DFT results

1. (100)-oriented Si slab with a 2×1 reconstruction and every dimer atom singly terminated by Br, one impact of a neutral 50 eV Ar atom, incident along the normal, aimed at a point 0.1 Å from the highest atom, which is Br, on a line that passes 0.10 Å from Br 2.1 Å above the top and 0.70 Å from Si at the top, slab at 0 K: r2SCAN molecular dynamics (remark: one trajectory, not a mean) maximum depth d_max of Ar below the topmost host atom (negative above it) -3.27 angstrom, smallest projectile–Br internuclear distance during the collision 1.35 angstrom, max. recoil energy (target Si atoms) 16.74 eV, max. recoil energy (target Br atoms) 33.93 eV
2. bare Cu(111), one impact of a neutral 25 eV Ar atom, incident along the normal, aimed at a point 0.1 Å from the middle of the widest gap between the top atoms, on a line that passes 1.36 Å from Cu at the top and 1.47 Å from Cu at the top, slab at 0 K: r2SCAN molecular dynamics (remark: one trajectory, not a mean) maximum depth d_max of Ar below the topmost host atom (negative above it) -0.15 angstrom, smallest projectile–Cu internuclear distance during the collision 1.63 angstrom, max. recoil energy (target Cu atoms) 5.26 eV
3. graphite cut parallel to the (0001) plane, one impact of a neutral 36 eV Ar atom, incident along the normal, aimed at a point 0.1 Å from the highest C atom, on a line that passes 0.10 Å from C at the top and 1.36 Å from C at the top, slab at 0 K: r2SCAN molecular dynamics (remark: one trajectory, not a mean) maximum depth d_max of Ar below the topmost host atom (negative above it) -0.46 angstrom, smallest projectile–C internuclear distance during the collision 1.37 angstrom, max. recoil energy (target C atoms) 7.69 eV
4. structurally rearranged model of a-Si3N4 with F and NH species, one impact of a neutral 25 eV Ar atom, incident along the normal, aimed at a point 0.1 Å from the middle of the widest gap between the top atoms, on a line that passes 0.24 Å from H 1.7 Å below the top and 0.37 Å from N 2.5 Å below the top, slab at 0 K: r2SCAN molecular dynamics (remark: one trajectory, not a mean; a learned potential made the glass) maximum depth d_max of Ar below the topmost host atom (negative above it) 2.59 angstrom, smallest projectile–F internuclear distance during the collision 2.24 angstrom, smallest projectile–H internuclear distance during the collision 1.52 angstrom, smallest projectile–N internuclear distance during the collision 1.80 angstrom, smallest projectile–Si internuclear distance during the collision 2.31 angstrom